{"compound": "amorphous oxide with a metal composition of In:Ga:Zn = 1:3:2", "system": "O atom (bonded to 2 Ga; 3.97 Å from the defect) at interstitial H (charge -1; as H on metal; nearest metals Zn at 1.7 Å, Zn at 1.7 Å, Zn at 2.4 Å, Zn at 3.1 Å and In at 3.1 Å)", "method": "DFT (r2SCAN)", "remark": "such values missed their lab check; a learned potential made the glass; usually not the lowest form at this charge", "NQCC C_Q for ¹⁷O [MHz]": 4.72, "EFG asymmetry parameter η": 0.80}
{"compound": "amorphous InGaZnO4 of low density (5.24 g/cm³)", "system": "O atom (bonded to 2 In, 1 Ga and 1 Zn; 2.73 Å from the defect) at an O vacancy holding one H (charge -1; as H on metal; the missing O was bonded to 1 In, 2 Ga and 1 Zn; nearest metals Zn at 1.6 Å, In at 2.0 Å, Ga at 2.3 Å, In at 3.2 Å and Ga at 3.4 Å)", "method": "LAK on r²SCAN geometries", "remark": "such values missed their lab check; a learned potential made the glass; it may ionize in a larger cell; metals trap two of the electrons, and in HSE06 such forms are almost never as stable as charge +1", "NQCC C_Q for ¹⁷O [MHz]": 2.56}
{"compound": "amorphous oxide with a metal composition of In:Ga:Zn = 2:1:1", "system": "O atom (bonded to 2 In and 1 Ga at 1.84 to 2.17 Å), pristine, quenched model 1", "method": "LAK on r²SCAN geometries", "remark": "such values missed their lab check; a learned potential made the glass", "NQCC C_Q for ¹⁷O [MHz]": 5.58}
{"compound": "non-crystalline In-Ga oxide of metal composition In:Ga = 1:1", "system": "O atom (bonded to 2 In and 1 Ga; 3.22 Å from the defect) at an O vacancy (charge 0; the missing O was bonded to 2 In and 1 Ga; nearest metals In at 1.6 Å, In at 1.8 Å, Ga at 2.2 Å, Ga at 3.6 Å and Ga at 3.7 Å)", "method": "DFT (r2SCAN)", "remark": "such values missed their lab check; a learned potential made the glass", "NQCC C_Q for ¹⁷O [MHz]": 4.86, "EFG asymmetry parameter η": 0.55}
{"compound": "amorphous In-Ga-Zn oxide (In:Ga:Zn = 4:1:1)", "system": "O atom (bonded to 4 In and 1 Zn at 2.02 to 2.46 Å), defect-free, quenched sample 3", "method": "DFT (r2SCAN)", "remark": "such values missed their lab check; a learned potential made the glass; the sign means little, as η is near 1", "NQCC C_Q for ¹⁷O [MHz]": 0.86, "EFG asymmetry parameter η": 0.95}
{"compound": "non-crystalline In-Ga oxide of metal composition In:Ga = 3:1", "system": "O atom (bonded to 3 In; 3.09 Å from the defect) at an O vacancy holding two H (charge 0; as two H on metals; the missing O was bonded to 1 In and 2 Ga; nearest metals Ga at 1.8 Å, In at 2.2 Å, Ga at 2.5 Å, Ga at 2.9 Å and Ga at 3.5 Å)", "method": "LAK on r²SCAN geometries", "remark": "such values missed their lab check; a learned potential made the glass", "NQCC C_Q for ¹⁷O [MHz]": 5.83}
{"compound": "amorphous In-Zn oxide (In:Zn = 2:1)", "system": "O atom (bonded to 2 In and 2 Zn at 2.07 to 2.11 Å), defect-free, quenched sample 2", "method": "r²SCAN with semicore states", "remark": "such values missed their lab check; a learned potential made the glass; the sign means little, as η is near 1", "NQCC C_Q for ¹⁷O [MHz]": -3.18}
{"compound": "amorphous-phase Ga₂O₃", "system": "O atom (bonded to 3 Ga at 1.80 to 2.02 Å), pristine, quenched model 3", "method": "LAK on r²SCAN geometries", "remark": "such values missed their lab check; a learned potential made the glass", "NQCC C_Q for ¹⁷O [MHz]": 4.85}
{"compound": "amorphous oxide with a metal composition of In:Ga:Zn = 1:4:1", "system": "O atom (bonded to 2 In and 2 Zn; to 2 In and 1 Zn without the defect; 2.79 Å from the defect) at interstitial H (charge -1; as H on metal; nearest metals Ga at 1.6 Å, Zn at 2.5 Å, Ga at 2.7 Å, In at 2.9 Å and In at 3.3 Å)", "method": "DFT (r2SCAN)", "remark": "such values missed their lab check; a learned potential made the glass; usually not the lowest form at this charge; the sign means little, as η is near 1", "NQCC C_Q for ¹⁷O [MHz]": -3.65, "EFG asymmetry parameter η": 0.91}
{"compound": "amorphous oxide with a metal composition of In:Ga:Zn = 4:2:3", "system": "O atom (bonded to 3 In; to 3 In and 1 Zn without the defect; 2.57 Å from the defect) at an O vacancy (charge +2; the missing O was bonded to 1 In, 1 Ga and 2 Zn; nearest metals Zn at 2.1 Å, In at 2.5 Å, Ga at 2.6 Å, Zn at 2.7 Å and Zn at 3.5 Å)", "method": "DFT (r2SCAN)", "remark": "such values missed their lab check; a learned potential made the glass; includes a lasting rearrangement of the glass", "NQCC C_Q for ¹⁷O [MHz]": 4.62, "EFG asymmetry parameter η": 0.46}
{"compound": "amorphous-phase In₂O₃", "system": "O atom (bonded to 4 In; 3.14 Å from the defect) at an O vacancy (charge 0; the missing O was bonded to 4 In; nearest metals In at 2.0 Å, In at 2.0 Å, In at 2.4 Å, In at 2.7 Å and In at 4.0 Å)", "method": "DFT (r2SCAN)", "remark": "such values missed their lab check; a learned potential made the glass; it may ionize in a larger cell", "NQCC C_Q for ¹⁷O [MHz]": 0.91, "EFG asymmetry parameter η": 0.82}
{"compound": "non-crystalline Ga-Zn oxide of metal composition Ga:Zn = 5:1", "system": "O atom (bonded to 2 Ga and 2 Zn at 1.91 to 2.06 Å), pristine, quenched model 2", "method": "DFT (r2SCAN)", "remark": "such values missed their lab check; a learned potential made the glass", "NQCC C_Q for ¹⁷O [MHz]": 3.12, "EFG asymmetry parameter η": 0.79}
{"compound": "amorphous oxide with a metal composition of In:Ga:Zn = 1:1:4", "system": "O atom (bonded to 2 Ga and 2 Zn; 2.72 Å from the defect) at an O vacancy holding one H (charge +1; as H on metal; the missing O was bonded to 2 Ga and 1 Zn; nearest metals Zn at 1.9 Å, Ga at 1.9 Å, Ga at 1.9 Å, Ga at 3.2 Å and Ga at 3.4 Å)", "method": "DFT (r2SCAN)", "remark": "such values missed their lab check; a learned potential made the glass", "NQCC C_Q for ¹⁷O [MHz]": 3.95, "EFG asymmetry parameter η": 0.13}
{"compound": "amorphous In-Ga-Zn oxide (In:Ga:Zn = 3:1:1)", "system": "O atom (bonded to 2 In and 1 Ga; 3.05 Å from the defect) at an O vacancy holding one H (charge +1; as H on metal; the missing O was bonded to 2 In and 1 Zn; nearest metals In at 1.9 Å, In at 2.2 Å, Zn at 3.0 Å, Ga at 3.2 Å and In at 3.7 Å)", "method": "DFT (r2SCAN)", "remark": "such values missed their lab check; a learned potential made the glass; includes a lasting rearrangement of the glass", "NQCC C_Q for ¹⁷O [MHz]": 4.05, "EFG asymmetry parameter η": 0.84}
{"compound": "amorphous oxide with a metal composition of In:Ga:Zn = 1:3:6", "system": "O atom (bonded to 1 In and 2 Zn; 3.65 Å from the defect) at an O vacancy (charge +2; the missing O was bonded to 2 In, 1 Ga and 1 Zn; nearest metals In at 2.0 Å, Zn at 2.2 Å, Ga at 2.3 Å, In at 2.7 Å and Zn at 3.3 Å)", "method": "HSE06 on r²SCAN geometries", "remark": "such values missed their lab check; a learned potential made the glass; includes a lasting rearrangement of the glass", "NQCC C_Q for ¹⁷O [MHz]": 4.73}
{"compound": "amorphous oxide with a metal composition of In:Ga:Zn = 10:1:1", "system": "O atom (of a hydroxyl; neighbours In at 2.15 Å (which has 6 O), In at 2.27 Å (5 O), In at 2.48 Å (6 O); H at 0.969 Å; 0.97 Å from the defect) at interstitial H (charge -1; as a hydroxyl; nearest metals In at 2.6 Å, Ga at 2.7 Å, In at 2.7 Å, In at 2.7 Å and In at 2.8 Å)", "method": "DFT (r2SCAN)", "remark": "such values missed their lab check; a learned potential made the glass; it may ionize in a larger cell; metals trap two of the electrons, and in HSE06 such forms are almost never as stable as charge +1", "NQCC C_Q for ¹⁷O [MHz]": -5.98, "EFG asymmetry parameter η": 0.60}
{"compound": "non-crystalline In-Ga oxide of metal composition In:Ga = 1:2", "system": "O atom (bonded to 1 In and 2 Ga; 2.90 Å from the defect) at an O vacancy holding two H (charge 0; as two H on metals; the missing O was bonded to 1 In and 2 Ga; nearest metals Ga at 1.9 Å, In at 2.4 Å, In at 3.1 Å, Ga at 3.3 Å and Ga at 3.4 Å)", "method": "HSE06 on r²SCAN geometries", "remark": "such values missed their lab check; a learned potential made the glass; includes a lasting rearrangement of the glass", "NQCC C_Q for ¹⁷O [MHz]": 5.96}
{"compound": "non-crystalline Ga-Zn oxide of metal composition Ga:Zn = 1:1", "system": "O atom (bonded to 2 Ga and 1 Zn; 2.61 Å from the defect) at interstitial H (charge -1; as H on metal; nearest metals Zn at 1.6 Å, Ga at 2.6 Å, Zn at 2.6 Å, Zn at 3.0 Å and Ga at 3.1 Å)", "method": "DFT (r2SCAN)", "remark": "such values missed their lab check; a learned potential made the glass; usually not the lowest form at this charge", "NQCC C_Q for ¹⁷O [MHz]": -5.15, "EFG asymmetry parameter η": 0.67}
{"compound": "amorphous oxide with a metal composition of In:Ga:Zn = 2:3:1", "system": "O atom (bonded to 2 In and 2 Ga; 2.58 Å from the defect) at interstitial H (charge -1; as H on metal; nearest metals In at 1.8 Å, Ga at 1.8 Å, Zn at 2.8 Å, Ga at 3.0 Å and In at 3.1 Å)", "method": "LAK on r²SCAN geometries", "remark": "such values missed their lab check; a learned potential made the glass; usually not the lowest form at this charge", "NQCC C_Q for ¹⁷O [MHz]": 4.47}
{"compound": "amorphous oxide with a metal composition of In:Ga:Zn = 2:1:3", "system": "O atom (bonded to 2 In and 1 Ga; 3.93 Å from the defect) at interstitial H (charge -1; as a hydroxyl; nearest metals In at 2.5 Å, Zn at 2.7 Å, In at 2.8 Å, In at 2.8 Å and In at 3.1 Å)", "method": "LAK on r²SCAN geometries", "remark": "such values missed their lab check; a learned potential made the glass; it may ionize in a larger cell; metals trap two of the electrons, and in HSE06 such forms are almost never as stable as charge +1; includes a lasting rearrangement of the glass", "NQCC C_Q for ¹⁷O [MHz]": 5.10}
{"compound": "amorphous oxide with a metal composition of In:Ga:Zn = 1:2:1", "system": "O atom (bonded to 1 In, 1 Ga and 1 Zn; 3.94 Å from the defect) at interstitial H (charge -1; as a hydroxyl; nearest metals Zn at 2.3 Å, Zn at 2.4 Å, Ga at 2.5 Å, In at 2.7 Å and In at 3.0 Å)", "method": "LAK on r²SCAN geometries", "remark": "such values missed their lab check; a learned potential made the glass; metals trap two of the electrons, and in HSE06 such forms are almost never as stable as charge +1", "NQCC C_Q for ¹⁷O [MHz]": 3.92}
{"compound": "amorphous In-Ga-Zn oxide (In:Ga:Zn = 1:1:2)", "system": "O atom (bonded to 1 In, 1 Ga and 1 Zn; to 1 In, 1 Ga and 2 Zn without the defect; 3.14 Å from the defect) at interstitial H (charge +1; as a hydroxyl; nearest metals Zn at 2.2 Å, Zn at 2.5 Å, Zn at 2.5 Å, In at 2.7 Å and Zn at 3.1 Å)", "method": "HSE06 on r²SCAN geometries", "remark": "such values missed their lab check; a learned potential made the glass", "NQCC C_Q for ¹⁷O [MHz]": 4.18}